At the MACE-MPA-0 (machine-learned potential) level, the Ni-Ru-Al compound NiRuAl [#156] shows a frequency of the lowest Γ-point optical mode (negative values denote imaginary frequencies) of 116.9 cm^-1.
At the rev-vdW-DF2 level, the Ta-W compound TaW3 [#65] shows a frequency of the lowest Γ-point optical mode (negative values denote imaginary frequencies) of 92.90 cm^-1.